Compound & Space group & Case & Theory & Remark & Result \\
\hline
Cu2BiMnSe4 & I-42m, no. 121 & fixed Cu2InMnSe4 cell & DFT-HSE06 & - & computed band gap 0.00 eV \\
C17H22B10 & P-1, no. 2 & pressurized to 2 GPa & r²SCAN+D3(BJ) & doubtful & reciprocal of the direction-averaged inverse hole effective mass 3.125 m₀ \\
TaCo6Cu & P4/mmm, no. 123 & - & rMS-RPBEl & - & magnetization M 0.94 μB/atom \\
MnNiGe4 & P4/mmm, no. 123 & - & BEEF-vdW & - & formation energy per atom 0.02 eV per atom \\
Ca3In2O6 & I4/mmm, no. 139 & - & LAK & - & average electron effective mass 0.35 m₀ \\
TiCo2RuSi5 & P3m1, no. 156 & - & PET-OMat-S (machine-learned potential) & doubtful: it relaxed to a cell whose proportions differ from the given one's by over 8% & lowest zone-center optical phonon frequency (negative if imaginary) 98.06 1/cm \\
Pd2Pb3 & P63/mmc, no. 194 & - & DFT-r2SCAN & - & D(E) averaged from about 0.2 eV below to about 0.2 eV above E_F 0.375 states/eV per atom; Hill shear modulus 21.31 GPa; VRH-averaged elastic modulus E 58.59 GPa; second-order elastic constant C11 97.81 GPa; second-order elastic constant C12 64.37 GPa; second-order elastic constant C13 67.36 GPa \\
VPd4Au3 & Fmmm, no. 69 & - & DFT-r2SCAN & - & unit-cell parameter a 5.687 Å; lattice parameter b 5.692 Å; lattice constant c 15.61 Å; volumetric mass density 14.03 g cm⁻³; ⟨d_NN⟩ 2.767 Å \\
V6PdSn & P3 & - & DFT-r2SCAN & - & volumetric mass density 7.692 g cm⁻³; ⟨d_NN⟩ 2.443 Å; unit-cell parameter a 6.885 Å; lattice constant c 8.372 Å; mean radius of the first coordination shell around the vanadium site 2.794 Å \\
Ca2Au6In & Fm-3m, no. 225 & - & vdW-DF3-opt2 & - & D(E) averaged from about 0.2 eV below to about 0.2 eV above E_F 0.259 states/eV per atom \\
Pb5CdSeTe5 & P3m1, no. 156 & (0001) in-plane biaxial strain of -2.4%, no out-of-plane cell relaxation & HSE03 & - & computed band gap 0.65 eV \\
SmPt2Zn2 & P4/mmm, no. 123 & - & MACE-MPA-0 (machine-learned potential) & - & bulk modulus B 104 GPa \\